Calculated properties

compound  system  method  remark  thermochemical threshold at 0 K [eV]
gas-phase dissociative ionization e⁻ + IrCp(C2H4)2 → Ir(C2H4)2 + Cp⁺ + 2 e⁻  -  ωB97M-V//ωB97X-D3(BJ)  not checked against measurements  12.04
gas-phase EI fragmentation AuI₂ + e⁻ → [AuI]⁺ + I + 2e⁻  -  ωB97M-V//ωB97X-D3(BJ)  not checked against measurements  10.54
gas-phase dissociative electron attachment e⁻ + Hf(NMe2)(OEt) → Hf(NMe2) + OEt⁻  -  PBE0-D3(BJ)//ωB97X-D3(BJ)  not checked against measurements  3.49
the gas-phase dissociative electron attachment e⁻ + HfF2(NMe2) → HfF2 + NMe2⁻  -  r2SCAN-D4//ωB97X-D3(BJ)  not checked against measurements; the spin-orbit correction may lower a closed shell slightly too much  3.64
gas-phase dissociative ionization e⁻ + SbH2(SiMe3) → SbH(SiMe3)⁺ (rearranged) + H + 2 e⁻  -  ωB97M-V//ωB97X-D3(BJ)  not checked against measurements  10.30
the gas-phase dissociative electron attachment e⁻ + EtPO3H2 → CH2P(O)(OH)2⁻ + CH3  parent molecule: ethylphosphonic acid  B2GP-PLYP-D3(BJ)//ωB97X-D3(BJ)  not checked against measurements  1.98
the gas-phase ion-pair formation e⁻ + AlH2(NMe2) → AlH(NMe2)⁺ + H⁻ + e⁻  -  CCSD(T)//ωB97X-D3(BJ)  not checked against measurements  9.59
the gas-phase dissociative electron attachment e⁻ + GeMe3(SiCl3) → GeMe3 + SiCl3⁻  -  B2GP-PLYP-D3(BJ)//ωB97X-D3(BJ)  not checked against measurements  0.55
gas-phase ion-pair formation e⁻ + MoOCl(OEt) → MoO(OEt)⁺ + Cl⁻ + e⁻  -  PBE0-D3(BJ)//ωB97X-D3(BJ)  not checked against measurements  8.39
gas-phase ion-pair formation e⁻ + TiCl3(NMe2) → TiCl3⁻ + NMe2⁺ + e⁻  -  B2GP-PLYP-D3(BJ)//ωB97X-D3(BJ)  not checked against measurements; a ground state's spin is unsure; the ion is taken intact, though it has a lower isomer  10.20
the gas-phase dissociative electron attachment e⁻ + CoO(OH) → Co(OH)⁻ + O  -  B2GP-PLYP-D3(BJ)//ωB97X-D3(BJ)  not checked against measurements  3.52
gas-phase ion-pair formation e⁻ + YMe2(OH) → YMe2⁺ + OH⁻ + e⁻  -  r2SCAN-D4//ωB97X-D3(BJ)  not checked against measurements  9.33
gas-phase dissociative electron attachment e⁻ + GeCl3(NHtBu) → GeCl2(NHtBu)⁻ + Cl  -  PBE0-D3(BJ)//ωB97X-D3(BJ)  not checked against measurements  0.82
gas-phase ion-pair formation e⁻ + SiBr(NMe2) → Si(NMe2)⁺ + Br⁻ + e⁻  -  ωB97M-V//ωB97X-D3(BJ)  not checked against measurements  6.83
gas-phase dissociative ionization e⁻ + MoO2(NEtMe) → MoO(NEtMe) + O⁺ + 2 e⁻  -  PBE0-D3(BJ)//ωB97X-D3(BJ)  not checked against measurements  20.24
gas-phase ion-pair formation e⁻ + PHEt → PH⁻ + C2H5⁺ + e⁻  -  PBE0-D3(BJ)//ωB97X-D3(BJ)  not checked against measurements  9.94
gas-phase dissociative ionization e⁻ + S2 → S⁺ + S + 2 e⁻  parent molecule: disulfur  r2SCAN-D4//ωB97X-D3(BJ)  not checked against measurements  15.13
gas-phase ion-pair dissociation e⁻ + RuOF₂ → RuOF⁺ + F⁻ + e⁻  -  ωB97M-V//ωB97X-D3(BJ)  not checked against measurements  9.92
appearance of H⁺ from gaseous AlHBr₂ under electron impact (co-products: AlBr₂ + 2 e⁻)  -  PBE0-D3(BJ)//ωB97X-D3(BJ)  not checked against measurements  16.91
dissociative electron capture by gaseous CH₂FCHF₂ to form the CHF₂⁻ anion and neutral CH₂F  parent molecule: 1,1,2-trifluoroethane  PBE0-D3(BJ)//ωB97X-D3(BJ)  not checked against measurements  3.34
gas-phase ion-pair dissociation e⁻ + GaHI → GaI⁺ + H⁻ + e⁻  -  CCSD(T)//ωB97X-D3(BJ)  not checked against measurements  9.40
gas-phase EI fragmentation HSO₂ + e⁻ → [S(O)H]⁺ + O + 2e⁻  -  ωB97M-V//ωB97X-D3(BJ)  not checked against measurements  13.71
gas-phase dissociative ionization e⁻ + BH2(SMe) → BH(SMe) + H⁺ + 2 e⁻  -  PBE0-D3(BJ)//ωB97X-D3(BJ)  not checked against measurements  17.87
gas-phase dissociative electron attachment e⁻ + GeMe2F → GeMe2 + F⁻  -  PBE0-D3(BJ)//ωB97X-D3(BJ)  not checked against measurements; a structure keeps a stray imaginary mode  1.13